First-principles data

formula & space group & case & theory & volume per atom [Å3/atom] \\
\hline
Sc2GaN3 & Immm & at 5 GPa & PET-OMat-S+D3(BJ) (machine-learned potential) & 10 \\
Hf$_2$NbCr$_2$C$_5$ & R3m & spin-restricted & PBE & 11 \\
Si$_2$CGe & P-6m2 & P = 2 GPa & LDA & 18 \\
CaMgCuS3 & P-62c & - & PET-MAD-S 1.6 (machine-learned potential) & 21 \\
PbSi3CGe3 & Cm & - & PBEsol & 20 \\
ordered In$_{0.5}$Ga$_{0.25}$Al$_{0.25}$Sb & P-4m2 & +3% axial strain in the [001] direction & MACE-MPA-0 (machine-learned potential) & 33 \\
Ga$_2$AlAs$_2$Sb & P3m1 & +1.5% axial strain in the [11-20] direction & LDA & 24 \\
ordered In$_{1.5}$Al$_{0.5}$O$_3$ & R3 & under biaxial strain of -1.6% in the (0001) plane & PBE & 12 \\